KMnSbI₆ (space group P312)
functional: DFT-r2SCAN
atomic volume: 43.4 Å³/atom

Bi₃SbGa₂Te₉ (space group Cm)
functional: rVV10
atomic volume: 34.5 Å³/atom

YHBrI (space group P3̄m1)
functional: rVV10
atomic volume: 24.6 Å³/atom

FeCo₄Ni₈ (space group C2/m)
functional: DFT-PBEsol
atomic volume: 10.5 Å³/atom

Ru₁₂Al₂Ga (space group I4/m)
functional: DFT-PBEsol
atomic volume: 13.5 Å³/atom

BaCaSnP₂ (space group Cmc2₁)
functional: DFT-PBEsol
atomic volume: 27.4 Å³/atom

ordered Ta₁.₂₅Nb₀.₇₅N₃ (space group Pm)
functional: DFT-r2SCAN
atomic volume: 10.0 Å³/atom

YTi₃O₆ (space group R3)
functional: MACE-MPA-0 (machine-learned potential)
atomic volume: 11.4 Å³/atom

YLuZn₂P₂O₂ (space group P2/m)
functional: MACE-MPA-0+D3(BJ) (machine-learned potential)
atomic volume: 16.0 Å³/atom

Pt₄Ag (space group R3̄m)
functional: DFT-r2SCAN
atomic volume: 15.6 Å³/atom

IrSb₂ (space group P2₁/c)
functional: MACE-MPA-0+D3(BJ) (machine-learned potential)
atomic volume: 21.9 Å³/atom

Cr₂C (space group I4/mcm)
functional: SevenNet-l3i5 (machine-learned potential)
atomic volume: 9.0 Å³/atom

La4Sc (space group I4/mmm)
functional: r2SCAN+SOC
atomic volume: 34.4 Å³/atom

Pd3Tl2Se2 (space group R-3m)
functional: PET-OMAD-S (machine-learned potential)
atomic volume: 20.2 Å³/atom

ordered PtSe₁.₅Te₀.₅ (space group C2/m)
functional: rVV10
atomic volume: 22.9 Å³/atom

Fe₆Ga (space group R3̄m)
functional: MACE-MPA-0 (machine-learned potential)
atomic volume: 12.1 Å³/atom